[ωB97X-D3(BJ)] gaseous GeHF3, name: trifluorogermane: zero-point energy = 0.419 eV, lowest harmonic wavenumber = 229 cm-1, highest harmonic wavenumber = 2302 cm-1
[DFT-r2SCAN] cubic IrAl (Pm-3m, #221), self-supporting film (orientation (111), thickness 3.03 nm), 35-atomic-layer slab, Al termination on both surfaces, 300 K, current ∥ [1-21] (remark: not checked against measurements): ballistic conductance per width = 11.9 G₀/nm, ballistic conductance per cross-sectional area = 0.306 ×10¹⁵ S/m², ratio to the bulk's ballistic conductance per area = 0.991, ratio to the bulk's conductivity (at the same constant relaxation time) = 0.806
[r2SCAN+rVV10] clean TiN(100), reaction SiMe2(NMe2)2 → SiMe2(NMe2)* + NMe2* (dissociative adsorption), A = 1.16 nm² per surface cell (remark: crowded by its periodic images): Bader charge of the reacting Ti atom at the transition state = 1.94 e, Bader charge of the reacting Si atom at the transition state = 2.96 e
[rev-vdW-DF2] adsorbed C2 on Ru(0001) with preadsorbed F at 11.8 atoms/nm², in-plane cell area 1.02 nm² (remark: the layer rearranges into a higher form than its reference, and a lower one may exist): shortest bond from adsorbate C to surface Ru = 2.00 Å, C-C bond length within the adsorbate = 1.35 Å
[CCSD(T)//ωB97X-D3(BJ)] gas-phase electron-impact dissociative ionization RhHCl + e⁻ → H⁺ + RhCl + 2e⁻ (remark: not checked against measurements): thermochemical threshold energy at 0 K = 16.20 eV
[CCSD(T)//ωB97X-D3(BJ)] gas-phase reaction Al(CH3CH(CH3)O)(CH3)2 + SiH3NHSiH3 → Al(CH3CH(CH3)O)(N(SiH3)2)(CH3) + CH4, second reactant: a molecular model of an imide bridge; surface modeled: silicon nitride (remark: not checked against measurements): reaction enthalpy at 298 K = -113.2 kJ/mol
[r2SCAN+rVV10] dried amorphous SiO2, with strained, exposed Si and 1.4 free OH per nm², MoCl5 adsorbed on a full inhibitor layer of aniline (bound by aniline → C6H6N* + H*; 1.4 per nm²), 1.45 nm² cell (remark: one patch of a glass that a learned potential made; the slab has a lower form): shortest distance from the molecule's Cl to an inhibitor's H = 2.34 Å, shortest distance from the molecule's Mo to the surface's O = 2.29 Å, height of the precursor's Mo above the undisturbed layer's top heavy atom = 0.5 Å, net Bader charge of the adsorbed molecule = -0.32 e
[detailed balance with unit sticking on RPBE//rev-vdW-DF2] Ir(111) with adsorbed AlHF2 (remark: the same calculation in rev-vdW-DF2 missed its lab check on binding energies; a bond is so stretched that an adsorbate may be little more than its pieces): log10 of the desorption rate constant in s⁻¹ (200 °C) = -3.4, log10 of the desorption rate constant in s⁻¹ (300 °C) = 0.1, log10 of the desorption rate constant in s⁻¹ (400 °C) = 2.4